First-principles data

## Ag2Sn (P-62m), Cd at the Ag position (13-fold site), 1 in every 18 substituted
HSE06 results
ΔE_sub: 0.1 eV